Relaxed structures from a DFT study of interstitial H near the interface of HfO2 on In-terminated InP(001)

They can include metastable forms and reference structures, such as a clean host or a free molecule. Learned potentials proposed many of the starting structures, and made any amorphous part.

A periodic cell (H3Hf40In48O91P40, charge +1), relaxed in r2SCAN:
222
Lattice="11.8136 0 0 0 11.8136 0 -0.8021 0.7051 27.9106" pbc="T T T"
In 9.149 5.588 0.145
O 1.336 1.602 0.225
In 11.651 8.814 0.211
In 5.265 9.238 0.203
H 9.609 10.456 0.273
In 8.761 0.158 0.572
In 11.529 3.107 0.693
In 2.721 0.116 1.119
P 7.162 4.498 1.489
P 4.013 7.522 1.605
P 10.034 7.475 1.639
P 1.311 4.821 1.652
P 6.923 10.533 1.722
P 4.304 1.909 1.821
P 1.03 10.345 1.973
P 9.997 1.709 2.117
In 5.647 6.053 2.967
In 8.458 9 3.071
In 2.655 3.327 3.193
In 11.542 6.057 3.199
In 5.607 0.225 3.269
In 8.418 3.214 3.344
In 2.628 8.854 3.275
In 11.449 0.131 3.41
P 7.042 7.502 4.598
P 1.216 1.712 4.689
P 4.186 4.721 4.664
P 10.008 4.65 4.732
P 4.125 10.443 4.668
P 9.92 10.406 4.709
P 7.034 1.658 4.81
P 1.118 7.509 4.79
In 2.308 11.624 5.901
In 11.469 3.122 6.194
In 5.63 3.275 6.168
In 2.668 6.086 6.21
In 8.522 6.117 6.184
In 5.605 8.96 6.163
In 11.408 8.98 6.212
In 8.54 11.948 6.206
H 3.368 1.258 7.048
P 1.14 4.624 7.644
P 10.02 1.615 7.673
P 7.074 4.666 7.722
P 9.971 7.549 7.708
P 4.112 7.564 7.701
P 7.072 10.45 7.65
P 1.065 10.467 7.73
P 4.288 1.938 7.895
In 8.547 3.117 9.136
In 5.649 11.938 9.126
In 5.574 6.112 9.226
In 11.489 6.097 9.153
In 2.612 9.01 9.184
In 8.546 9.028 9.21
In 11.46 12.005 9.239
In 2.56 3.286 9.255
P 7.077 1.614 10.603
P 10.019 4.599 10.589
P 4.102 10.556 10.563
P 1.141 1.722 10.654
P 4.024 4.722 10.739
P 1.104 7.579 10.671
P 7.078 7.563 10.686
P 10.062 10.434 10.716
In 5.524 3.094 11.997
In 2.668 12.055 12.042
In -0.274 3.271 12.145
In 8.569 6.025 12.125
In 5.573 9.104 12.059
In 8.536 11.916 12.1
In 2.498 6.172 12.282
In -0.349 8.928 12.334
P 9.998 1.703 13.441
P 6.985 4.532 13.453
P 1.307 10.549 13.518
P 4.146 1.655 13.606
P 4.093 7.738 13.581
P 7.019 10.513 13.602
P 9.978 7.344 13.746
P 0.934 4.788 13.793
In 11.363 11.891 14.707
In 2.812 3.446 14.756
In 5.615 6.143 14.813
In 8.319 2.923 14.861
In 8.399 8.903 15.006
In 2.956 9.41 15.121
In 5.755 12.135 15.114
O 10.181 10.209 15.166
O 3.976 5.081 15.593
In 11.008 6.023 15.797
O 7.238 1.507 15.932
O 9.497 4.342 15.889
O 7.095 7.187 15.883
O 4.468 10.637 16.037
H 2.113 8.976 16.551
O -0.395 7.959 16.724
O 2.5 3.094 16.806
O -0.179 11.842 16.762
O 0.952 5.667 17.134
Hf 10.715 9.882 17.05
O 8.621 9.061 17.155
Hf 3.129 5.132 17.437
O 5.064 1.176 17.575
O 6.998 3.646 17.687
Hf 8.929 4.11 17.792
O 2.999 7.137 17.841
O 6.82 11.26 17.778
O 9.11 2.068 17.909
O 10.256 5.785 17.925
Hf 7.192 7.417 17.872
O -0.054 2.848 17.954
Hf 4.84 10.877 17.971
Hf 7.108 1.54 18.145
Hf 3.398 2.034 18.234
Hf 0.978 7.569 18.227
O 4.397 3.872 18.343
O 5.466 6.325 18.349
O 5.825 8.824 18.268
O 0.579 9.562 18.349
O 9.752 11.154 18.311
Hf 10.929 1.102 18.382
O 2.935 11.802 18.422
Hf 0.07 4.572 18.805
O 7.843 5.622 18.944
Hf 8.109 10.199 19.019
O 2.044 4.874 19.211
Hf 5.985 4.58 19.44
Hf 4.249 7.681 19.417
O 8.503 8 19.398
O 3.983 9.789 19.535
O 9.926 4.172 19.61
O 0.455 11.919 19.613
Hf 1.869 10.456 19.673
O 6.298 2.601 19.834
O -0.21 6.872 19.882
O 2.145 8.197 19.944
O 7.73 12.287 19.89
Hf 9.517 6.353 20.019
O 3.086 2.494 20.151
O 10.4 1.513 20.51
O 4.158 5.635 20.5
O 6.802 9.833 20.619
O 9.506 10.146 20.599
O 5.007 12.122 20.647
O 0.316 4.07 20.79
Hf 2.323 4.313 21.164
Hf 10.956 11.491 21.249
O 0.545 9.909 21.343
Hf 6.772 1.416 21.397
O 4.856 8.016 21.378
Hf 4.976 10.234 21.424
Hf 10.247 3.307 21.474
O 6.495 5.006 21.481
O 2.834 11.104 21.488
O 9.308 5.235 21.735
Hf 0.985 7.804 21.705
Hf 3.388 1.271 21.751
O 8.243 2.754 22.041
Hf 8.215 9.907 22.109
O 1.981 2.689 22.314
Hf 5.017 6.149 22.324
O 1.828 5.994 22.355
O 5.014 2.111 22.52
O 8.222 7.983 22.489
O 6.723 11.422 22.6
O 0.439 12.281 22.611
O 9.671 11.236 22.831
O -0.475 7.722 22.93
O 2.3 8.764 22.974
O 3.918 4.542 23.066
Hf 7.861 4.627 23.152
O -0.6 3.415 23.262
Hf 1.63 10.696 23.253
O 4.619 10.209 23.407
O 2.744 0.767 23.749
O 6.524 6.08 23.849
Hf 0.769 2.072 23.905
O 4.033 6.812 24.124
O 6.559 3.289 24.332
O 9.091 5.958 24.31
O 8.049 9.855 24.25
O -0.057 10.026 24.288
Hf 4.615 3.008 24.392
Hf 2.228 5.675 24.391
Hf 8.051 7.758 24.472
O 8.969 3.442 24.57
Hf 6.257 10.894 24.6
O 10.84 0.927 24.736
O 2.183 3.597 24.685
O 0.192 5.906 24.793
O 5.998 8.489 24.754
Hf 3.735 8.821 24.759
Hf 9.885 10.807 24.797
O 5.237 0.92 24.926
Hf -0.115 8.046 24.894
Hf 10.44 4.671 25.145
O 2.455 10.378 25.114
O 1.966 7.612 25.272
O 7.963 12.034 25.281
O 9.8 8.584 25.39
Hf 7.823 2.155 25.592
Hf 5.496 6.568 25.701
Hf 3.411 12.096 25.761
O 1.435 1.23 25.901
O -0.079 3.246 25.89
O 4.973 4.637 25.95
O 4.838 10.449 26.079
O 3.723 2.39 26.388
O 7.345 6.896 26.382
Hf -0.609 1.196 26.628
O 4.184 7.811 26.644
Hf 1.853 3.277 26.673
O 2.24 5.233 26.688
O 10.678 11.073 26.742
O 9.408 2.013 26.962
O 9.798 5.047 27.109
O 0.197 8.196 27.062
O 6.747 2.266 27.293
In 2.006 7.178 27.473
O 3.13 11.574 27.731
In 5.129 3.483 27.782

A periodic cell (H3Hf40In48O91P40, net moment 1 μB), relaxed in r2SCAN:
222
Lattice="11.8136 0 0 0 11.8136 0 -0.8021 0.7051 27.9106" pbc="T T T"
O 1.338 1.614 0.223
In 9.152 5.59 0.159
In 11.684 8.81 0.226
In 5.283 9.285 0.245
H 9.653 10.501 0.326
In 8.815 0.205 0.641
In 11.539 3.115 0.717
In 2.719 0.127 1.143
P 7.161 4.511 1.487
P 1.306 4.883 1.604
P 10.032 7.492 1.633
P 4.023 7.557 1.616
P 6.945 10.577 1.737
P 4.317 1.918 1.818
P 1.037 10.343 1.978
P 10.068 1.732 2.206
In 5.669 6.093 2.979
In 2.707 3.435 3.123
In 8.463 9.02 3.085
In 11.543 6.087 3.204
In 5.597 0.214 3.314
In 8.406 3.224 3.346
In 2.643 8.9 3.316
In 11.55 0.131 3.531
P 7.041 7.539 4.613
P 9.969 4.699 4.721
P 4.23 4.758 4.662
P 9.915 10.405 4.72
P 4.084 10.499 4.723
P 7.035 1.669 4.816
P 1.124 7.521 4.793
P 1.495 2.014 4.958
H 2.309 2.859 5.82
In 5.54 3.188 6.207
In 11.393 3.203 6.222
In 2.67 6.089 6.212
In 8.485 6.135 6.203
In 5.59 9.003 6.157
In 11.435 9.013 6.219
In 8.529 11.942 6.21
In 2.665 11.938 6.273
P 10.009 1.614 7.679
P 4.107 1.693 7.704
P 7.03 4.634 7.703
P 1.129 4.653 7.674
P 4.106 7.583 7.702
P 9.977 7.559 7.705
P 1.099 10.512 7.691
P 7.062 10.462 7.673
In 8.525 3.116 9.13
In 2.589 3.174 9.143
In 5.608 11.998 9.09
In 5.554 6.099 9.209
In 11.487 6.117 9.17
In 2.59 9.042 9.171
In 8.539 9.025 9.201
In 11.476 11.981 9.224
P 7.07 1.609 10.604
P 1.138 1.717 10.644
P 10.011 4.597 10.585
P 4.112 10.56 10.556
P 3.997 4.666 10.677
P 7.069 7.547 10.675
P 1.107 7.593 10.68
P 10.058 10.427 10.714
In 5.511 3.09 11.975
In 5.567 9.095 12.039
In 2.664 12.046 12.024
In -0.276 3.262 12.127
In 8.559 6.016 12.117
In 8.529 11.909 12.087
In 2.5 6.136 12.238
In -0.353 8.927 12.332
P 9.993 1.695 13.435
P 6.973 4.52 13.447
P 1.305 10.548 13.521
P 4.139 1.649 13.6
P 4.088 7.715 13.557
P 7.016 10.497 13.595
P 9.971 7.334 13.746
P 0.933 4.778 13.784
In 11.358 11.886 14.705
In 2.809 3.437 14.752
In 5.61 6.136 14.8
In 8.308 2.909 14.85
In 8.395 8.893 15.003
In 2.956 9.391 15.102
In 5.751 12.123 15.093
O 10.176 10.203 15.172
O 3.977 5.071 15.596
In 11.01 6.01 15.786
O 7.228 1.494 15.934
O 9.49 4.324 15.885
O 7.087 7.176 15.885
O 4.466 10.623 16.034
H 2.119 8.944 16.535
O -0.397 7.948 16.726
O 2.502 3.084 16.807
O -0.184 11.832 16.765
O 0.955 5.656 17.135
Hf 10.712 9.87 17.05
O 8.618 9.049 17.158
Hf 3.132 5.119 17.437
O 5.063 1.163 17.588
O 6.998 3.63 17.692
Hf 8.929 4.094 17.787
O 3.002 7.124 17.845
O 6.819 11.245 17.785
O 9.109 2.052 17.912
O 10.257 5.769 17.917
Hf 7.192 7.404 17.871
O -0.052 2.834 17.957
Hf 4.838 10.864 17.966
Hf 7.106 1.526 18.147
Hf 3.395 2.022 18.238
Hf 0.981 7.56 18.223
O 4.399 3.858 18.347
O 5.824 8.81 18.271
O 0.584 9.554 18.345
O 9.752 11.139 18.317
Hf 10.928 1.088 18.385
O 5.468 6.313 18.355
O 2.933 11.79 18.424
Hf 0.072 4.562 18.802
O 7.845 5.609 18.941
Hf 8.108 10.185 19.026
O 2.046 4.856 19.211
Hf 5.987 4.567 19.444
Hf 4.251 7.67 19.419
O 8.504 7.987 19.401
O 3.985 9.779 19.538
O 9.928 4.16 19.606
O 0.455 11.908 19.617
Hf 1.87 10.444 19.676
O 6.3 2.588 19.839
O -0.209 6.858 19.875
O 2.145 8.187 19.945
O 7.729 12.274 19.896
Hf 9.519 6.338 20.015
O 3.088 2.48 20.155
O 10.399 1.499 20.513
O 4.159 5.621 20.503
O 6.801 9.821 20.626
O 9.504 10.134 20.607
O 5.008 12.11 20.659
O 0.315 4.061 20.789
Hf 2.322 4.301 21.166
O 0.546 9.898 21.343
Hf 10.958 11.478 21.255
Hf 6.772 1.404 21.404
O 4.856 8.003 21.381
Hf 4.975 10.222 21.433
Hf 10.247 3.295 21.472
O 6.498 4.992 21.482
O 2.835 11.092 21.493
O 9.307 5.224 21.731
Hf 0.991 7.793 21.709
Hf 3.389 1.26 21.76
O 8.245 2.742 22.045
Hf 8.214 9.899 22.119
O 1.979 2.677 22.315
Hf 5.02 6.134 22.328
O 1.831 5.981 22.356
O 5.017 2.1 22.527
O 8.217 7.976 22.495
O 6.723 11.411 22.609
O 0.438 12.268 22.618
O 9.671 11.226 22.838
O -0.473 7.712 22.927
O 2.301 8.755 22.976
O 3.924 4.528 23.069
Hf 7.866 4.611 23.16
O -0.602 3.396 23.252
Hf 1.632 10.685 23.261
O 4.623 10.192 23.417
O 2.744 0.754 23.753
O 6.527 6.063 23.849
Hf 0.765 2.065 23.912
O 4.037 6.8 24.122
O 6.569 3.267 24.34
O 9.095 5.944 24.307
O 8.048 9.845 24.259
O -0.056 10.017 24.291
Hf 4.621 2.998 24.404
Hf 2.231 5.665 24.4
Hf 8.053 7.745 24.479
O 8.976 3.432 24.582
Hf 6.256 10.883 24.613
O 10.838 0.917 24.747
O 2.186 3.585 24.682
O 0.192 5.895 24.794
O 6.001 8.473 24.765
Hf 3.736 8.804 24.778
Hf 9.886 10.798 24.807
O 5.238 0.903 24.934
Hf -0.111 8.035 24.897
O 2.457 10.366 25.12
Hf 10.439 4.665 25.166
O 1.968 7.6 25.271
O 7.967 12.025 25.291
O 9.801 8.569 25.384
Hf 7.834 2.145 25.614
Hf 5.5 6.551 25.707
Hf 3.41 12.086 25.77
O 1.436 1.217 25.907
O -0.07 3.23 25.872
O 4.978 4.618 25.946
O 4.837 10.431 26.095
O 3.727 2.38 26.378
O 7.353 6.876 26.38
Hf -0.603 1.187 26.64
O 4.18 7.773 26.64
Hf 1.86 3.267 26.674
O 2.245 5.224 26.679
O 10.676 11.063 26.744
O 9.422 2.019 26.983
O 0.204 8.191 27.047
O 9.802 5.044 27.116
O 6.768 2.271 27.313
In 2.01 7.171 27.492
O 3.137 11.598 27.741
In 5.138 3.475 27.796

A periodic cell (H3Hf40In48O91P40, net moment 1 μB), relaxed in r2SCAN:
222
Lattice="11.8136 0 0 0 11.8136 0 -0.8021 0.7051 27.9106" pbc="T T T"
H 9.416 10.493 0.025
O 1.334 1.617 0.229
In 9.134 5.618 0.16
In 11.676 8.841 0.232
In 5.248 9.236 0.219
In 8.642 0.14 0.582
In 11.472 3.092 0.669
In 2.725 0.143 1.139
P 7.152 4.513 1.489
P 1.245 4.918 1.502
P 3.994 7.537 1.637
P 10.018 7.527 1.628
P 4.317 1.924 1.845
P 6.873 10.523 1.781
P 1.054 10.355 1.998
P 9.937 1.673 2.082
In 2.664 3.508 3.038
In 5.648 6.071 2.99
In 8.454 9.013 3.116
In 11.531 6.096 3.175
In 8.399 3.204 3.341
In 11.431 0.125 3.398
In 5.572 0.202 3.359
In 2.651 8.894 3.356
P 0.973 2.065 4.355
P 7.054 7.493 4.614
P 4.194 4.705 4.667
P 9.962 4.699 4.693
P 9.945 10.406 4.739
P 7.045 1.649 4.829
P 1.124 7.49 4.795
P 4.12 10.442 4.775
H 1.921 1.34 5.224
In 5.532 3.146 6.216
In 11.413 3.22 6.174
In 2.683 6.073 6.221
In 8.487 6.096 6.203
In 5.634 8.956 6.174
In 11.458 8.983 6.238
In 8.552 11.942 6.235
In 2.743 11.77 6.443
P 10.071 1.606 7.668
P 4.135 1.659 7.747
P 1.167 4.593 7.654
P 7.038 4.591 7.702
P 4.131 7.547 7.717
P 9.988 7.516 7.703
P 7.096 10.436 7.683
P 1.103 10.405 7.794
In 8.552 3.078 9.125
In 5.652 11.965 9.119
In 2.609 3.134 9.169
In 5.573 6.056 9.22
In 11.506 6.063 9.156
In 2.614 8.951 9.24
In 8.564 8.989 9.214
In 11.492 11.951 9.25
P 7.109 1.583 10.624
P 10.025 4.565 10.585
P 4.135 10.525 10.566
P 1.152 1.686 10.664
P 4.012 4.636 10.694
P 1.112 7.509 10.714
P 7.083 7.517 10.681
P 10.071 10.396 10.731
In 5.534 3.062 11.979
In 2.688 12.013 12.035
In -0.262 3.239 12.138
In 8.576 5.99 12.12
In 5.585 9.065 12.055
In 8.552 11.879 12.11
In 2.516 6.085 12.277
In -0.335 8.891 12.336
P 10.013 1.673 13.448
P 6.989 4.498 13.452
P 1.322 10.515 13.523
P 4.158 1.626 13.606
P 4.102 7.689 13.572
P 7.028 10.475 13.608
P 0.938 4.74 13.812
P 9.982 7.314 13.752
In 11.384 11.865 14.706
In 2.824 3.406 14.765
In 5.628 6.112 14.812
In 8.328 2.893 14.856
In 8.41 8.875 15.008
In 2.972 9.369 15.113
In 5.768 12.106 15.101
O 10.188 10.192 15.174
O 3.986 5.053 15.601
In 11.018 6.003 15.791
O 7.237 1.487 15.939
O 9.498 4.318 15.889
O 7.101 7.16 15.894
O 4.472 10.616 16.041
H 2.123 8.944 16.546
O -0.393 7.947 16.731
O 2.504 3.077 16.82
O -0.179 11.829 16.768
O 0.959 5.658 17.137
Hf 10.715 9.868 17.055
O 8.622 9.049 17.162
Hf 3.132 5.119 17.437
O 5.067 1.164 17.588
O 7 3.635 17.692
Hf 8.931 4.097 17.789
O 3.006 7.124 17.849
O 6.823 11.248 17.786
O 9.111 2.055 17.913
O 10.261 5.771 17.92
Hf 7.195 7.408 17.876
O -0.054 2.838 17.955
Hf 4.842 10.867 17.97
Hf 7.108 1.529 18.148
Hf 3.404 2.024 18.248
Hf 0.985 7.563 18.225
O 5.826 8.816 18.273
O 9.753 11.143 18.319
Hf 10.93 1.091 18.381
O 4.4 3.867 18.351
O 5.471 6.32 18.36
O 0.585 9.556 18.35
O 2.934 11.795 18.424
Hf 0.074 4.563 18.804
O 7.849 5.614 18.94
Hf 8.11 10.189 19.027
O 2.048 4.862 19.213
Hf 5.989 4.576 19.443
Hf 4.251 7.675 19.424
O 8.507 7.992 19.405
O 3.985 9.786 19.54
O 9.929 4.164 19.609
O 0.455 11.915 19.616
Hf 1.871 10.452 19.677
O 6.296 2.597 19.837
O -0.205 6.866 19.877
O 2.147 8.194 19.948
O 7.728 12.283 19.897
Hf 9.526 6.344 20.009
O 3.088 2.49 20.16
O 10.4 1.509 20.513
O 4.155 5.636 20.508
O 6.799 9.83 20.624
O 9.501 10.143 20.61
O 5.004 12.124 20.655
O 0.317 4.069 20.79
Hf 2.323 4.315 21.169
O 0.547 9.909 21.344
Hf 10.956 11.488 21.253
Hf 6.771 1.42 21.402
O 4.851 8.018 21.387
Hf 4.974 10.236 21.431
Hf 10.246 3.304 21.475
O 6.496 5.014 21.48
O 2.834 11.104 21.492
O 9.313 5.242 21.73
Hf 0.989 7.805 21.711
Hf 3.391 1.272 21.764
O 8.241 2.761 22.032
Hf 8.208 9.917 22.122
O 1.985 2.691 22.318
Hf 5.015 6.151 22.333
O 1.827 5.995 22.36
O 5.018 2.117 22.527
O 8.204 7.997 22.503
O 6.713 11.423 22.6
O 0.435 12.284 22.612
O 9.669 11.238 22.838
O -0.477 7.736 22.928
O 2.293 8.767 22.985
O 3.924 4.544 23.073
Hf 7.863 4.642 23.148
O -0.59 3.415 23.249
Hf 1.629 10.702 23.259
O 4.615 10.215 23.416
O 2.732 0.762 23.752
Hf 0.768 2.079 23.907
O 6.52 6.083 23.854
O 4.028 6.816 24.132
O 6.574 3.294 24.336
O 9.087 5.977 24.305
O 8.035 9.873 24.269
O -0.061 10.047 24.296
Hf 4.628 3.018 24.409
Hf 2.225 5.683 24.407
O 8.986 3.463 24.537
Hf 8.043 7.772 24.485
Hf 6.245 10.918 24.606
O 10.84 0.935 24.742
O 2.182 3.602 24.684
O 0.188 5.923 24.799
O 5.987 8.489 24.757
Hf 3.732 8.825 24.776
Hf 9.876 10.824 24.808
O 5.212 0.925 24.921
Hf -0.113 8.068 24.896
O 2.452 10.383 25.122
Hf 10.434 4.696 25.156
O 7.964 12.081 25.233
O 1.965 7.618 25.287
O 9.797 8.598 25.381
Hf 7.862 2.188 25.6
Hf 5.49 6.575 25.712
Hf 3.4 12.104 25.773
O 1.429 1.242 25.905
O -0.075 3.267 25.884
O 4.981 4.637 25.949
O 4.837 10.46 26.093
O 3.717 2.399 26.392
O 7.339 6.91 26.385
Hf -0.608 1.215 26.634
Hf 1.85 3.289 26.675
O 2.26 5.241 26.673
O 4.186 7.821 26.655
O 10.65 11.1 26.765
O 9.439 2.09 26.951
O 0.199 8.251 27.042
O 9.763 5.074 27.093
O 6.729 2.271 27.268
In 1.967 7.176 27.502
O 3.123 11.587 27.742
In 5.123 3.491 27.797

A periodic cell (H3Hf40In48O91P40, charge +1), relaxed in r2SCAN:
222
Lattice="11.8136 0 0 0 11.8136 0 -0.8021 0.7051 27.9106" pbc="T T T"
In 9.142 5.599 0.146
O 1.354 1.6 0.235
In 11.645 8.83 0.216
In 5.264 9.249 0.208
H 9.672 10.497 0.373
In 8.799 0.201 0.618
In 11.519 3.102 0.65
In 2.741 0.138 1.135
P 7.167 4.504 1.494
P 1.277 4.895 1.55
P 4.021 7.544 1.629
P 10.022 7.497 1.631
P 6.929 10.561 1.713
P 4.322 1.931 1.836
P 1.07 10.337 1.972
P 10.064 1.723 2.181
In 5.661 6.068 2.977
In 2.678 3.474 3.078
In 8.458 9.023 3.067
In 11.538 6.084 3.177
In 5.629 0.234 3.293
In 8.427 3.225 3.345
In 2.643 8.875 3.324
In 11.498 11.875 3.438
P 1.108 1.937 4.517
P 7.054 7.519 4.597
P 4.202 4.723 4.669
P 9.979 4.707 4.72
P 9.928 10.396 4.73
P 4.128 10.476 4.705
P 7.066 1.658 4.815
P 1.131 7.492 4.79
H 2.139 1.515 5.409
In 5.558 3.168 6.181
In 11.424 3.218 6.199
In 2.687 6.085 6.221
In 8.486 6.12 6.204
In 5.636 8.97 6.16
In 11.438 8.967 6.205
In 8.558 11.95 6.227
In 2.898 11.627 6.552
P 10.051 1.623 7.672
P 4.112 1.694 7.707
P 1.161 4.621 7.656
P 7.026 4.615 7.696
P 9.979 7.54 7.707
P 4.121 7.58 7.705
P 1.061 10.45 7.749
P 7.085 10.457 7.67
In 8.54 3.11 9.123
In 5.64 11.981 9.114
In 2.583 3.161 9.176
In 5.565 6.087 9.213
In 11.491 6.082 9.158
In 2.599 8.985 9.228
In 8.55 9.013 9.213
In 11.469 11.995 9.264
P 7.085 1.611 10.604
P 10.015 4.585 10.585
P 4.119 10.55 10.558
P 1.146 1.706 10.668
P 4.007 4.657 10.678
P 1.096 7.549 10.693
P 7.075 7.538 10.675
P 10.061 10.418 10.723
In 5.521 3.087 11.985
In 2.679 12.034 12.045
In -0.274 3.261 12.143
In 8.566 6.011 12.123
In 5.577 9.085 12.05
In 8.533 11.901 12.101
In 2.51 6.117 12.259
In -0.349 8.917 12.347
P 9.994 1.694 13.438
P 6.98 4.519 13.45
P 1.309 10.538 13.524
P 4.15 1.647 13.605
P 4.093 7.709 13.561
P 7.015 10.496 13.602
P 9.973 7.331 13.75
P 0.936 4.771 13.793
In 11.363 11.885 14.706
In 2.814 3.432 14.76
In 5.615 6.133 14.813
In 8.317 2.914 14.861
In 8.398 8.894 15.009
In 2.962 9.385 15.11
In 5.756 12.125 15.109
O 10.18 10.203 15.168
O 3.975 5.074 15.596
In 11.003 6.02 15.802
O 7.234 1.5 15.935
O 9.491 4.336 15.892
O 7.09 7.179 15.888
O 4.466 10.626 16.034
H 2.113 8.95 16.537
O -0.401 7.957 16.73
O 2.497 3.09 16.811
O -0.187 11.843 16.763
O 0.947 5.665 17.137
Hf 10.711 9.88 17.053
O 8.617 9.059 17.159
Hf 3.124 5.128 17.437
O 5.061 1.172 17.578
O 6.994 3.643 17.69
Hf 8.925 4.107 17.795
O 2.996 7.133 17.847
O 6.816 11.257 17.783
O 9.105 2.065 17.913
O 10.251 5.782 17.928
Hf 7.187 7.415 17.876
O -0.06 2.85 17.957
Hf 4.836 10.873 17.967
Hf 7.103 1.538 18.148
Hf 3.396 2.032 18.24
Hf 0.976 7.569 18.229
O 4.393 3.872 18.347
O 5.819 8.822 18.27
O 0.582 9.564 18.345
O 9.749 11.152 18.315
Hf 10.924 1.102 18.383
O 5.464 6.325 18.358
O 2.932 11.801 18.424
Hf 0.065 4.573 18.809
O 7.84 5.62 18.948
Hf 8.106 10.198 19.023
O 2.039 4.873 19.213
Hf 5.981 4.58 19.446
Hf 4.245 7.682 19.421
O 8.498 8 19.403
O 3.981 9.791 19.539
O 9.922 4.172 19.616
O 0.45 11.92 19.615
Hf 1.866 10.458 19.675
O 6.295 2.601 19.838
O -0.214 6.873 19.885
O 2.141 8.2 19.948
O 7.727 12.288 19.894
Hf 9.513 6.353 20.021
O 3.084 2.495 20.155
O 10.397 1.518 20.515
O 4.154 5.632 20.509
O 6.797 9.837 20.625
O 9.503 10.148 20.605
O 5.005 12.126 20.657
O 0.312 4.073 20.796
Hf 2.32 4.319 21.167
O 0.543 9.914 21.346
Hf 10.953 11.494 21.251
Hf 6.772 1.419 21.402
O 4.851 8.018 21.383
Hf 4.971 10.237 21.428
Hf 10.245 3.311 21.479
O 6.492 5.009 21.488
O 2.831 11.11 21.49
O 9.305 5.239 21.74
Hf 0.982 7.809 21.709
Hf 3.391 1.276 21.756
O 8.241 2.759 22.046
Hf 8.211 9.914 22.114
O 1.981 2.694 22.318
Hf 5.014 6.153 22.331
O 1.828 5.999 22.359
O 5.017 2.12 22.527
O 8.214 7.991 22.495
O 6.722 11.428 22.607
O 0.435 12.288 22.614
O 9.666 11.247 22.835
O -0.478 7.732 22.934
O 2.295 8.77 22.98
O 3.919 4.548 23.082
Hf 7.856 4.63 23.158
O -0.6 3.427 23.273
Hf 1.629 10.703 23.255
O 4.615 10.217 23.412
O 2.743 0.772 23.751
Hf 0.769 2.077 23.904
O 6.519 6.083 23.856
O 4.031 6.821 24.131
O 6.565 3.286 24.347
O 9.084 5.964 24.31
O 8.046 9.865 24.256
O -0.061 10.041 24.289
Hf 4.622 3.015 24.4
Hf 2.225 5.687 24.399
Hf 8.048 7.766 24.477
O 8.971 3.444 24.576
Hf 6.254 10.9 24.605
O 10.832 0.944 24.744
O 2.164 3.608 24.687
O 0.191 5.922 24.799
O 5.995 8.498 24.758
Hf 3.731 8.83 24.768
Hf 9.88 10.819 24.8
O 5.235 0.925 24.933
Hf -0.113 8.063 24.899
Hf 10.44 4.683 25.138
O 2.45 10.388 25.118
O 1.965 7.622 25.281
O 7.964 12.041 25.3
O 9.798 8.592 25.391
Hf 7.834 2.163 25.611
Hf 5.492 6.576 25.708
Hf 3.409 12.104 25.763
O 1.429 1.245 25.893
O -0.092 3.269 25.927
O 4.983 4.641 25.959
O 4.832 10.455 26.083
O 3.72 2.399 26.386
O 7.339 6.912 26.385
Hf -0.598 1.199 26.633
Hf 1.853 3.293 26.675
O 2.256 5.245 26.684
O 4.182 7.822 26.653
O 10.672 11.083 26.744
O 9.421 2.029 26.994
O 9.773 5.058 27.097
O 0.201 8.233 27.057
O 6.766 2.281 27.316
In 1.994 7.19 27.487
O 3.133 11.592 27.735
In 5.133 3.486 27.789
